{"formula": "Y₂Ag₄GaSi₃", "sg": "Amm2, orthorhombic", "xc": "r2SCAN", "mean distance from Ga to its 5 nearest neighbours [Å]": 2.553}
{"formula": "K₂TlGaSe₆", "sg": "Cm, monoclinic", "xc": "LDA", "remark": "doubtful: it includes the strain energy of another functional's geometry", "energy of formation [eV/atom]": -0.45}
{"formula": "Nb₈Ir", "sg": "I4/mmm, tetragonal", "xc": "rev-vdW-DF2", "remark": "doubtful: it includes the strain energy of another functional's geometry", "energy of formation [eV/atom]": -0.18}
{"formula": "FrBiBr₆", "sg": "R-3, rhombohedral", "xc": "PBEsol", "lowest optical phonon at the zone centre (negative if imaginary) [cm⁻¹]": 18.64}